Calculated properties

- Al-O bond-breaking step in the wet etch of Al(OH)$_2$(H$_2$O)-OSi(OH)$_3$ (cluster model of Al silicate) by aqueous H$_2$O$_2$ (O-O bond retained), 3 further explicit waters, etchant at 1 mol/L, an alternative to the lowest path found, a path on which the metal first binds the new group: ωB97M-V/C-PCM//B3LYP-D4 (remark: this method missed its lab check; the metal has fewer neighbors than in many solids, so may react far more easily than its film; the metal may hold too few waters; ωB97M-V's barriers on metals are below measured ones; forms with a further bridge, which can be much lower, were left out) Gibbs energy barrier at 25 °C (largest rise from the reactants or any minimum reached first) 56.3 kJ/mol
- aqueous Ti–N bond cleavage by HF and H$_3$O⁺ in the TiF$_3$-NH$_2$ cluster model of an oxidized titanium nitride surface, 3 further explicit waters, etchant at 1 mol/L, its parts already together, a path on which the metal first binds the new group: LC-ωPBE-D3(BJ)/SMD//B3LYP-D4 (remark: this method missed its lab check; the metal has fewer neighbors than in many solids, so may react far more easily than its film; the metal may hold too few waters; ωB97M-V's barriers on metals are below measured ones) Gibbs energy barrier at 25 °C (largest rise from the reactants or any minimum reached first) 63.0 kJ/mol, log10 of the Eyring rate per bond in s⁻¹ (25 °C, 1 mol/L of preassociated etchant) 1.8
- rupture of the Ge–H bond in Ge(GeH$_3$)$_3$-H (a cluster representing germanium) on reaction with HF$_2$⁻ in aqueous medium, 3 further explicit waters, etchant at 1 mol/L, direct path with no adduct: PBE0-D3(BJ)/SMD//B3LYP-D4 (remark: this method missed its lab check; ωB97M-V's barriers for Ge and SiGe are far above those from measured etch rates) Gibbs energy barrier at 25 °C (largest rise from the reactants or any minimum reached first) 136.9 kJ/mol, log10 of the Eyring rate per bond in s⁻¹ (25 °C, 1 mol/L of etchant) -11.2
- bond-cleaving attack of HF, accompanied by HCl, on the Si–N bond of the Si3N4 cluster model Si(NH$_2$)$_3$-NH$_2$ in water, 3 further explicit waters, etchant at 1 mol/L, its parts already together, an alternative to the lowest path found, associative path: ωB97M-V/C-PCM//B3LYP-D4 (remark: this method missed its lab check; ωB97M-V's Si-N barriers are far below those from measured etch rates) Gibbs energy barrier at 25 °C (largest rise from the reactants or any minimum reached first) 39.8 kJ/mol
- aqueous cleavage of the Ge-O bond of GeH2(GeH3)-OH (a cluster model of germanium) by HF2⁻, 3 further explicit waters, etchant at 1 mol/L, associative path: ωB97M-V/SMD//B3LYP-D4 (remark: this method missed its lab check; rough, as its top isn't a saddle) Gibbs energy barrier at 25 °C (largest rise from the reactants or any minimum reached first) 54.8 kJ/mol, log10 of the Eyring rate per bond in s⁻¹ (25 °C, 1 mol/L of etchant) 3.2, log10 of the second-order Eyring rate constant per bond in L mol⁻¹ s⁻¹ (25 °C, dilute limit) 3.2
- Si-N bond-breaking reaction in wet etching of silicon nitride by aqueous HF plus H$_3$O⁺ (cluster model Si(NH$_2$)$_3$-NHSiF$_3$), 3 further explicit waters, etchant at 1 mol/L, its parts already together, an alternative to the lowest path found, associative path: r2SCAN-D4/SMD//B3LYP-D4 (remark: this method missed its lab check; ωB97M-V's Si-N barriers are far below those from measured etch rates) Gibbs energy barrier at 25 °C (largest rise from the reactants or any minimum reached first) 81.1 kJ/mol
- aqueous cleavage of the Ge-F bond of [GeF5-F]²⁻ by OH⁻, 3 further explicit waters, etchant at 1 mol/L, dissociative path: ωB97M-V/C-PCM//B3LYP-D4 (remark: this method missed its lab check; continuum solvation is poor at so high a charge; rough, as its top isn't a saddle) Gibbs energy barrier at 25 °C (largest rise from the reactants or any minimum reached first) 156.3 kJ/mol, log10 of the Eyring rate per bond in s⁻¹ (25 °C, 1 mol/L of etchant) -14.6
- Si–Ge oxidation by HO$_2$⁻(aq) in SiGe modeled as the Si(GeH$_3$)$_2$F-GeH$_3$ cluster, 3 further explicit waters, etchant at 1 mol/L, multistep oxidation: ωB97M-V/C-PCM//B3LYP-D4 (remark: this method missed its lab check; rough, as its top isn't a saddle; ωB97M-V's barriers for Ge and SiGe are far above those from measured etch rates) Gibbs energy barrier at 25 °C (largest rise from the reactants or any minimum reached first, even off the path) 59.1 kJ/mol, log10 of the Eyring rate per bond in s⁻¹ (25 °C, 1 mol/L of etchant) 2.4
- the aqueous cleavage of the Si-H bond of Si(BH3⁻)(SiH3)(OH)-H (a cluster model of silicon with boron) by water, 3 further explicit waters, in pure water, an alternative to the lowest path found, dissociative path: ωB97M-V/C-PCM//B3LYP-D4 (remark: this method missed its lab check; rough, as a constrained structure stands in for a saddle) Gibbs energy barrier at 25 °C (largest rise from the reactants or any minimum reached first) 154.5 kJ/mol
- Ti–O bond cleavage in TiF$_3$-OTi(OH)$_3$ (a cluster model of TiO$_2$) by OH⁻ in aqueous solution, 3 further explicit waters, etchant at 1 mol/L, hydrolysis: r2SCAN-D4/SMD//B3LYP-D4 (remark: this method missed its lab check; the metal has fewer neighbors than in many solids, so may react far more easily than its film; the metal may hold too few waters; ωB97M-V's barriers on metals are below measured ones; forms with a further bridge, which can be much lower, were left out) Gibbs energy barrier at 25 °C (largest rise from the reactants or any minimum reached first) 43.5 kJ/mol, log10 of the Eyring rate per bond in s⁻¹ (25 °C, 1 mol/L of etchant) 5.2
- aqueous oxidation of the Si-Si bond of SiH(GeH3)2-SiH3 (a cluster model of SiGe) by peracetic acid, 3 further explicit waters, etchant at 1 mol/L, one-step oxidation: ωB97M-V/C-PCM//B3LYP-D4 (remark: this method missed its lab check) Gibbs energy barrier at 25 °C (largest rise from the reactants or any minimum reached first) 126.8 kJ/mol, log10 of the Eyring rate per bond in s⁻¹ (25 °C, 1 mol/L of etchant) -9.4
- H$_3$PO$_4$-induced splitting of the Si–N bond in a water-solvated silicon nitride cluster (Si(OH)F$_2$-NHSiH$_3$), 3 further explicit waters, etchant at 1 mol/L, associative path: LC-ωPBE-D3(BJ)/SMD//B3LYP-D4 (remark: this method missed its lab check; ωB97M-V's Si-N barriers are far below those from measured etch rates) Gibbs energy barrier at 25 °C (largest rise from the reactants or any minimum reached first) 27.2 kJ/mol, log10 of the Eyring rate per bond in s⁻¹ (25 °C, 1 mol/L of etchant) 8.0
- the aqueous cleavage of the Si-O bond of Si(CH3)(OH)2-OSiH3 (a cluster model of a low-k organosilicate) by HO2⁻ (keeping its O-O bond), 3 further explicit waters, etchant at 1 mol/L, associative path: LC-ωPBE-D3(BJ)/SMD//B3LYP-D4 (remark: this method missed its lab check) Gibbs energy barrier at 25 °C (largest rise from the reactants or any minimum reached first) 65.9 kJ/mol, log10 of the Eyring rate per bond in s⁻¹ (25 °C, 1 mol/L of etchant) 1.3
- aqueous cleavage of the Si-H bond of Si(SiH3)(PH2)(OH)-H (a cluster model of silicon with phosphorus) by HF2⁻, 3 further explicit waters, etchant at 1 mol/L, associative path: PBE0-D3(BJ)/SMD//B3LYP-D4 (remark: this method missed its lab check) Gibbs energy barrier at 25 °C (largest rise from the reactants or any minimum reached first) 56.3 kJ/mol, log10 of the Eyring rate per bond in s⁻¹ (25 °C, 1 mol/L of etchant) 2.9
- the aqueous cleavage of the Si-N bond of Si(OSiH3)2(OH)-NHSiH3 (a cluster model of silicon oxynitride) by water, 3 further explicit waters, in pure water, an alternative to the lowest path found, associative path: PBE0-D3(BJ)/SMD//B3LYP-D4 (remark: this method missed its lab check; ωB97M-V's Si-N barriers are far below those from measured etch rates) Gibbs energy barrier at 25 °C (largest rise from the reactants or any minimum reached first) 76.5 kJ/mol
- Ge-O bond breaking by F⁻(aq) in GeO$_2$ modeled as a GeCl$_3$-OGeH$_3$ cluster, 3 further explicit waters, etchant at 1 mol/L, associative path: ωB97M-V/SMD//B3LYP-D4 (remark: this method missed its lab check; rough, as its top isn't a saddle) Gibbs energy barrier at 25 °C (largest rise from the reactants or any minimum reached first) 41.5 kJ/mol, log10 of the Eyring rate per bond in s⁻¹ (25 °C, 1 mol/L of etchant) 5.5
- the aqueous cleavage of the Si-O bond of SiF3-OSiH3 (a cluster model of SiO2) by OH⁻, 3 further explicit waters, etchant at 1 mol/L, associative path: ωB97M-V/C-PCM//B3LYP-D4 (remark: this method missed its lab check) Gibbs energy barrier at 25 °C (largest rise from the reactants or any minimum reached first) 65.8 kJ/mol, log10 of the Eyring rate per bond in s⁻¹ (25 °C, 1 mol/L of etchant) 1.3
- aqueous Si(SiH$_3$)$_3$-H + H2O reaction (Si-H cleavage, Si cluster model), 3 further explicit waters, in pure water, associative path: LC-ωPBE-D3(BJ)/SMD//B3LYP-D4 (remark: this method missed its lab check) Gibbs energy barrier at 25 °C (largest rise from the reactants or any minimum reached first) 146.7 kJ/mol, log10 of the Eyring rate per bond in s⁻¹ (25 °C, in pure water) -12.9
- aqueous cleavage of the Si-O bond of SiF2-O in the ring SiF2O(SiH2O)2 (a cluster model of strained SiO2) by water (helped by H3PO4), 3 further explicit waters, etchant at 1 mol/L, associative path: LC-ωPBE-D3(BJ)/SMD//B3LYP-D4 (remark: this method missed its lab check) Gibbs energy barrier at 25 °C (largest rise from the reactants or any minimum reached first) 50.8 kJ/mol, log10 of the Eyring rate per bond in s⁻¹ (25 °C, 1 mol/L of etchant) 3.9
- aqueous cleavage of the Si-N bond of Si(SiH3)(NH2)2-NHSiH3 (a cluster model of silicon-rich nitride) by HF, 3 further explicit waters, etchant at 1 mol/L, an alternative to the lowest path found, associative path: ωB97M-V/SMD//B3LYP-D4 (remark: this method missed its lab check; ωB97M-V's Si-N barriers are far below those from measured etch rates) Gibbs energy barrier at 25 °C (largest rise from the reactants or any minimum reached first) 74.5 kJ/mol
- the aqueous cleavage of the Si-O bond of Si(OH)2F-OSiH3 (a cluster model of SiO2) by two HF, 3 further explicit waters, etchant at 1 mol/L, its parts already together, associative path: PBE0-D3(BJ)/SMD//B3LYP-D4 (remark: this method missed its lab check) Gibbs energy barrier at 25 °C (largest rise from the reactants or any minimum reached first) 48.7 kJ/mol, log10 of the Eyring rate per bond in s⁻¹ (25 °C, 1 mol/L of preassociated etchant) 4.3
- Si-N bond-breaking reaction in wet etching of silicon nitride by aqueous HF plus H$_3$O⁺ (cluster model Si(NHSiH$_3$)(OH)$_2$-NHSiH$_3$), 3 further explicit waters, etchant at 1 mol/L, its parts already together, an alternative to the lowest path found, associative path: ωB97M-V/SMD//B3LYP-D4 (remark: this method missed its lab check; rough, as a constrained structure stands in for a saddle; ωB97M-V's Si-N barriers are far below those from measured etch rates) Gibbs energy barrier at 25 °C (largest rise from the reactants or any minimum reached first) 37.5 kJ/mol
- aqueous cleavage of the Ti-N bond of Ti(OOH)(OH)2-NHTi(OH)3 (a cluster model of titanium nitride in peroxide) by acid hydrolysis with H3O⁺, 3 further explicit waters, etchant at 1 mol/L, hydrolysis: r2SCAN-D4/SMD//B3LYP-D4 (remark: this method missed its lab check; the metal has fewer neighbors than in many solids, so may react far more easily than its film; the metal may hold too few waters; ωB97M-V's barriers on metals are below measured ones; forms with a further bridge, which can be much lower, were left out) Gibbs energy barrier at 25 °C (largest rise from the reactants or any minimum reached first) 32.5 kJ/mol, log10 of the Eyring rate per bond in s⁻¹ (25 °C, 1 mol/L of etchant) 7.1
- the aqueous cleavage of the Si-N bond of Si(OH)3-NHSiH3 (a cluster model of silicon nitride) by H3PO4, 3 further explicit waters, etchant at 1 mol/L, associative path: LC-ωPBE-D3(BJ)/SMD//B3LYP-D4 (remark: this method missed its lab check; ωB97M-V's Si-N barriers are far below those from measured etch rates) Gibbs energy barrier at 25 °C (largest rise from the reactants or any minimum reached first) 43.8 kJ/mol, log10 of the Eyring rate per bond in s⁻¹ (25 °C, 1 mol/L of etchant) 5.1